| crystal | symmetry | system | theory | remark | result |
|---|---|---|---|---|---|
| Mg2Zn2STe3 | Pm, monoclinic | neutral Te monovacancy (site 2 of 3), 32-atom simulation cell, with respect to the elemental phases | DFT-HSE06 | doubtful: it includes the strain energy of another functional's geometry | ΔEf 3.36 eV |
| PdSe2 | Pa-3 | - | DFT-r2SCAN | doubtful: differences from other cells or methods may come from unequal k-meshes, smearings or other settings | isotropic shear modulus μ (Hill approximation) 15.56 GPa; Hill Young's modulus EH 44.18 GPa; C11 99.50 GPa; C12 87.06 GPa; C44 28.25 GPa |
| HfTiCr6C4N4 | P-1, triclinic | - | r²SCAN+rVV10 | doubtful: it includes the strain energy of another functional's geometry | alloy formation enthalpy from the C2/m parent compounds HfCr3C2N2 and TiCr3C2N2 6.386 meV/atom |
| intermetallic Cu7Al3 | C2/m, monoclinic | (1 1 0)-oriented surface, t_film = 7.1 Å | DFT-r2SCAN | doubtful: it includes the strain energy of another functional's geometry | specific surface energy 1.68 J/m² |
| intermetallic V2MoPd | P4/mmm, tetragonal | (1 1 0)-oriented surface, t_film = 10.8 Å | DFT (LDA) | - | DOS near EF (about ±0.2 eV) 1.096 states/eV per atom |
| WIr7 | Fm-3m | neutral Ir-on-W antisite, 32-atom cell, W-rich | OFR2 | - | ΔEf 1.43 eV |
| intermetallic Ba2PtPd3Ga4 | C222, orthorhombic | Ag substituting for Pd (5-fold site), 1/9 substitution | DFT-PBEsol | - | cell parameter a 6.324 Å; lattice constant b 6.333 Å; length of lattice vector c 10.36 Å; avg. dopant–NN distance (5 neighbors) 2.724 Å; relative variation of the volume per atom 0.967 % |
| intermetallic Rh6NiAl5 | Cmmm, orthorhombic | - | DFT-r2SCAN | doubtful: it includes the strain energy of another functional's geometry | ΔHf -1.00 eV/atom |
| Co2AgAl | P-6m2 | Mg substituting for Ag, 1 in 9 | DFT-PBEsol | doubtful | spin polarization ratio near the Fermi energy -37.24 %; cell spin magnetic moment 12.47 μ_B; highest spin magnetic moment among all atomic sites 0.833 μ_B |
| tetragonal SrMoO4 | - | Sc substituting for Mo, 1/4 substitution | DFT-r2SCAN | - | cell spin magnetic moment 3 μ_B; highest spin magnetic moment among all atomic sites 0.576 μ_B |
| HgGa4Sb4Te | R3m | Sn substituting for Sb (site 3 of 4), 1 in 16 | r²SCAN+D3(BJ)-ATM+SOC | doubtful: it includes the strain energy of another functional's geometry | ΔE_sub 0.71 eV |
| MnCrGa | Fmm2 | - | DFT (LDA) | - | DOS near EF (about ±0.4 eV) 0.731 states/eV per atom |
| Pb3S2Se | Immm, orthorhombic | (0 1 0)-oriented surface, t_film = 12.0 Å | HISS | - | EA 2.97 eV |
| intermetallic YbCu2 | P6_3/mmc, hexagonal | Mn substituting for Cu (site 1 of 2), 1/24 substitution | DFT-PBEsol | - | ΔE_sub 0.95 eV |
| Ta3B2 | P4/mbm | Ga substituting for B, 12.5% Ga | DFT-r2SCAN | doubtful: the average over energy may be far from the value at the Fermi level itself, and can even change the other way | DOS near EF (about ±0.4 eV) 0.279 states/eV per atom |
| intermetallic La4Pt3Zn | Pmm2, orthorhombic | neutral Pt monovacancy (site 1 of 3), 32-atom simulation cell, with respect to the elemental phases | SOGGA | doubtful: it includes the strain energy of another functional's geometry | ΔEf 2.14 eV |
| GaBPSb | P3m1, trigonal | Si substituting for P, 1/9 substitution | DFT-PBEsol | doubtful | ΔE_sub 1.06 eV |
| palladium telluride Pd4Te | P-42_1c, tetragonal | (0 0 1)-oriented surface, t_film = 8.6 Å | DFT-PBEsol | - | specific surface energy 1.26 J/m² |
| CaLaCuSe2Te | Cmcm, orthorhombic | Mg substituting for Cu, 1/6 substitution | PET-OMAD-S (machine-learned potential) | - | ΔE_sub -0.57 eV |
| Sr2Pb4TeSe5 | C2/m, monoclinic | - | HISS | - | hole eff. mass (directional harmonic avg.) 0.278 m_e; alloy formation enthalpy from the P-3m1 parent compounds SrPb2Te3 and SrPb2Se3 -2.393 meV/atom |
| titanium carbide Ti8C5 | R-3m, rhombohedral | Ta substituting for Ti (3-fold site), 1/16 substitution | MS-B86bl | - | DOS near EF (about ±0.4 eV) 0.436 states/eV per atom |
| LiVSi2O6 clinopyroxene | C2/c, monoclinic | (0 0 1)-oriented surface, t_film = 9.9 Å | PBEsol+DMFT | - | largest long-lived d-shell local moment in the paramagnetic state 1.978 μ_B; largest instantaneous d-shell magnetic moment 2.166 μ_B |
| In2GaP2Sb | Imm2, orthorhombic | (0 1 0)-oriented surface, t_film = 6.3 Å | mBEEF | - | calculated VBM–CBM gap 0.49 eV |
| intermetallic YSc2Pd4Zn | R-3m, rhombohedral | - | rev-vdW-DF2 | - | DOS near EF (about ±0.4 eV) 0.629 states/eV per atom |
| ordered Ge0.4Si0.6C | Imm2, orthorhombic | neutral Si monovacancy (site 1 of 3), cell size N_atoms = 50 | DFT-r2SCAN | - | mean radial displacement of the defect's first coordination shell (positive outward) 0.149 Å; maximum atomic displacement in the host lattice 0.281 Å |
| intermetallic Ca2Pd4InSn | P-3m1, trigonal | (10-10)-oriented surface, t_film = 11.8 Å | DFT-PBEsol | - | WF 3.48 eV |
| hafnium iron telluride Hf6FeTe2 | P31m, trigonal | - | DFT-r2SCAN | - | DOS near EF (about ±0.4 eV) 0.645 states/eV per atom |
| BaAlP2O8 | P-3m1, trigonal | neutral P monovacancy, cell size N_atoms = 36 | mBEEF | doubtful: the average over energy may be far from the value at the Fermi level itself, and can even change the other way | DOS near EF (about ±0.4 eV) 0.492 states/eV per atom |
| intermetallic PdCuAl2 | P4/mmm, tetragonal | neutral Cu on the Pd site, 32-atom simulation cell, with respect to the elemental phases | AM05 | doubtful: it includes the strain energy of another functional's geometry | ΔEf 1.50 eV |
| lithium barium calcium phosphide Li2BaCaP2 | P-3m1, trigonal | - | DFT-HSE06 | - | ΔHf -1.09 eV/atom |
| magnesium scandium gold silicide MgScAu2Si2 | P-6m2, hexagonal | (11-20)-oriented surface, t_film = 6.3 Å | HSEsol+SOC | - | calculated VBM–CBM gap 0.00 eV |
| chromium manganese telluride CrMn3Te8 | R-3m, rhombohedral | - | DFT-HSE06 | - | calculated VBM–CBM gap 0.00 eV |